Computed values

monoclinic hafnium oxide (P2$_{1}$/c), Ta-for-Hf substitution paired with an Y-for-Hf substitution, in its lowest form at each charge by DD-r2SCAN (remark: the supercell may bias an open shell's anisotropy; not checked against measurements) → slope of the formation energy with tensile biaxial strain in the (001) plane (charge +1, Fermi level at the valence band top) -68 meV/%, slope of the formation energy with tensile strain under uniaxial stress along [100] (charge +1, Fermi level at the valence band top) -6 meV/%